First-principles data

| crystal | symmetry | method | remark | net magnetic moment [μB/atom] |
|---|---|---|---|---|
| aluminum boride AlB₂ | P6/mmm | r2SCAN+rVV10 | - | 0.00 |
| Sr₂Ga intermetallic | Pnma | r2SCAN+rVV10 | - | 0.00 |
| PdNaPS₄ | I4/mcm | r2SCAN+rVV10 | - | 0.00 |
| LaHfRh | P4/nmm | r2SCAN | - | 0.00 |
| Sb₈S₃ | R-3m | r2SCAN+rVV10 | - | 0.00 |
| yttrium nitride Y₄N₃ | R-3m | vdW-DF3-opt2 | - | 0.00 |
| cesium samarium oxide CsSmO₂ | P6₃/mmc | r2SCAN | 4f moments left out | 0.00 |
| NaBiTe2 | R-3m | r2SCAN+rVV10 | - | 0.00 |
| gadolinium nickel phosphide Gd₂NiP₂ | P6₃/mmc | r2SCAN | the magnetic order is undecided | 2.84 |
| BaZrB₂O₆ | R-3c | r2SCAN | - | 0.00 |
| ZnMn2Se4 | Fd-3m | r2SCAN | - | 1.14 |
| Nb₂Sb₄O₁₁ | P-1 | r2SCAN | - | 0.00 |
| orthorhombic NbBiO₄ | - | r2SCANh | - | 0.00 |
| magnesium tantalum oxide Mg₄Ta₂O₉ | P2₁/c | HSE06 | - | 0.00 |
| Li₄Fe(P₃O₉)₂·4H₂O | P-1 | r2SCAN+U | the magnetic order is undecided | 0.10 |
| Nb2PS10 | P21212 | r2SCAN+D4 | - | 0.00 |
| cobalt germanide Co₇Ge | Pmm2 | r2SCAN | - | 1.50 |
| NbSeS | P-3m1 | r2SCAN+rVV10 | the magnetic order is undecided | 0.28 |
| AlGeTe₃ | R-3 | r2SCAN | - | 0.00 |
| Zr2NiRu | Fm-3m | r2SCAN | - | 0.00 |
| Mg₄Te₃Se | P-4m2 | r2SCAN | - | 0.00 |
| Pt₂Al₃ intermetallic | P-3m1 | r2SCAN | - | 0.00 |
| Ti2Cu3 | I4/mmm | r2SCAN | the magnetic order is undecided | 0.00 |
| Al₂TeSe₄ | I4/m | r2SCAN+rVV10 | - | 0.00 |
| calcium platinum nitride Ca₂PtN₂ | I4/mmm | r2SCAN | - | 0.00 |
| magnesium zinc telluride Mg₂ZnTe₃ | Cc | r2SCANh | - | 0.00 |
| Zr₂Zn₂In intermetallic | Cmmm | r2SCAN | - | 0.00 |
| scandium molybdenum oxide Sc₂MoO₆ | P4₂/mnm | r2SCAN | - | 0.00 |
| magnesium antimonide MgSb | P4/nmm | r2SCAN | - | 0.00 |
| cubic pyrochlore Nb₂Ca₂O₇ | - | HSE06 | - | 0.00 |
| sodium barium rhenium oxide NaBa₂ReO₆ | I4/m | r2SCAN | - | 0.00 |
| Ag2Al2TeS3 | C2 | r2SCAN | - | 0.00 |